According to HSE06, with r2SCAN's spin-orbit correction, Y₃ScS₆ (space group P2₁/m, monoclinic) has a calculated absorber energy bandgap (E_g) in the photodiode of 1.81 eV.
At the evGW0 level, tetragonal TlSe shows a calculated E_gap of 0.83 eV. Experiment gives it a band gap of 0.75 eV (tetragonal).
At the DFT (r2SCAN) level, Pt₅Cu₂Ge (space group Cmmm, orthorhombic) shows a magnetic moment of 0.00 Bohr magnetons per atom.
At the DFT (r2SCAN) level, a (011̄8)-oriented Ac₄N₃ surface (space group R3̄m, rhombohedral) shows an E_vac − E_F of 2.51 eV.
At the r2SCAN with independent particles and HSE06's gap level, BaCa₂(AsO₄)₂ (space group R3̄, rhombohedral) (gap: HSE06, wavelength: 589, thickness: 500) shows a spread in the absorption edge across light polarizations of 0.04 eV, an α at λ = 589 nm of 0.00 per μm, a maximum theoretical power conversion efficiency (PCE) of a solar absorber layer 500 nm thick of 0.0 %, an electronic contribution to the relative permittivity at the independent-particle level of 3.17 and a reciprocal dispersive power of 54.7.
According to r2SCAN+U, MnVO₄ (space group Cmcm, orthorhombic) has a volume per atom of 12.0 Å³ per atom.
At the G0W0 from r2SCAN level, Mg₃Ru₂ (space group P4₁32, cubic) shows a τ_e at 2 eV (G₀W₀) of 4.4 fs, an electron λ_inel (2 eV, G₀W₀) of 1.7 nm, an electron λ_inel (5 eV, G₀W₀) of 0.7 nm, a G0W0 hole lifetime at 2 eV of 5.9 fs and a hole λ_inel (2 eV, G₀W₀) of 0.9 nm.
According to DFT (r2SCAN), a (001)-oriented Sc₄O₅ surface (space group I4/m, tetragonal) has an E_vac − E_F of 1.73 eV.
According to DFT (r2SCAN), gamma-Cu₃SbS₃ has a magnetic moment of 0.00 Bohr magnetons per atom.
At the Boltzmann equation in the hybrid HSE06 level, brownmillerite Ba₂In₂O₅ (temperature: 300) shows an average lattice thermal conductivity at room temperature from the Boltzmann transport equation (HSE06) of 2.54 W m-1 K-1, a lattice thermal conductivity along the least conductive direction at room temperature (BTE, HSE06) of 2.46 W m-1 K-1, a max-to-min anisotropy ratio of the phonon thermal conductivity at room temperature from HSE06 BTE calculations of 1.09, a HSE06 mean relative line width of the phonon modes at room temperature from the Peierls-Boltzmann equation of 3.71 % and a wave-like tunneling fraction of κ_L at room temperature from the Boltzmann transport equation with HSE06 of 14.94 %.
According to r2SCAN+rVV10, BaSnSb₂ (space group Pnma, orthorhombic) has a density of 5.96 g/cm³, a decomposition energy (negative if stable) of 93 meV/atom, a cohesive energy of 3.41 eV atom⁻¹ and a total density of states (TDOS) at E_F of 0.10 per eV per atom.
According to r2SCAN+rVV10, La3MgBi5 (space group P63/mcm) has a magnetic moment of 0.00 Bohr magnetons per atom.
At the r2SCAN+rVV10 level, InSiTe (space group R-3m) shows a density of 5.02 g/cm³, a decomposition energy (negative if stable) of 100 meV/atom and a cohesive energy of 3.52 eV atom⁻¹.
According to r2SCAN+rVV10, Bi₃Sb₂Te₂ (space group C2/m, monoclinic) has a density of 7.92 g/cm³, a decomposition energy (negative if stable) of 99 meV/atom, a cohesive energy of 2.64 eV atom⁻¹ and a total density of states (TDOS) at E_F of 0.46 per eV per atom.
According to DFT (r2SCAN), the (102) surface of AgHg2AlSe4 (space group I-4) has a γ_surf of 0.29 J m-2.
According to r2SCAN+rVV10, CuIn₃P₂Se₂ (space group P4̄m2, tetragonal) (temperature: 300) has a lattice thermal conductivity κ_L in the c direction at room temperature from the phonon BTE with the r2SCAN functional of 7.77 W m-1 K-1.
At the AMSET without the carriers' screening of phonons (r2SCAN's bands fitted to HSE06's, with spin-orbit coupling) level, ZnInAsSe (space group R3m, rhombohedral) shows a μ_n at 900 K from AMSET of 251 cm²/(V s), an n-type PF_max at 900 K calculated with AMSET of 6.8 μW/(cm K²), an AMSET thermopower at n = 10¹⁹ cm⁻³ and T = 900 K of -153 μV K⁻¹, a peak n-type ZT at 900 K with an assumed lattice thermal conductivity of 0.45, a μ_e (AMSET, 900 K, second-best axis) of 265 cm²/(V s) and a Fröhlich scattering rate for electrons in the pristine material at 900 K of 61.4 per ps.
According to DFT (r2SCAN), La2TeS2 (space group P-3m1) has an enthalpy of formation of -2.35 eV atom⁻¹.
According to DFT (r2SCAN), CaLaPt₂P₂ (space group P3̄m1, trigonal) has a second-largest principal plasma energy ħω_p as a fraction of the largest of 1, a solar absorptance α_s (flat surface) of 51 %, a luminous transmittance in daylight (10 nm film) of 49 %, a −ε_1/ε_2 at 633 nm of 0.00, a 633 nm reflectivity of 44 % and a reflectivity difference ΔR between polarisations at λ = 633 nm of 21 points.
At the DFT (r2SCAN) level, MnPd6Tl (space group I4mm) (remark: the magnetic order is undecided) shows a largest atom-resolved magnetic moment of 4.21 μB, a magnetization of 0.47 T, an absolute spin polarisation at the Fermi level of 46 % and an E(lowest non-FM order) − E(FM) of 1 meV per magnetic atom.
According to r2SCAN+rVV10, a (112̄0)-oriented ordered MgTe₀.₂₅Se₀.₇₅ surface (space group R3m, rhombohedral) has an ionization potential (IP) of 5.91 eV.
At the r2SCAN+rVV10 level, a (021)-oriented TeF₆ surface (space group Pnma, orthorhombic) shows a γ_surf of 0.13 J m-2.
At the hybrid DFT (HSE06) level, Cd₂SiO₄ (space group Pnma, orthorhombic) shows an electronic part of the relative permittivity (ε_el) of 2.89, a lowest Γ-point optical vibrational wavenumber of 44 cm⁻¹ and a highest phonon frequency at Γ with the non-analytical term correction of 997 cm⁻¹.
At the r2SCAN+U level, CuCrSbO₆ (space group P4₂nm, tetragonal) shows a B_0 of 216 GPa.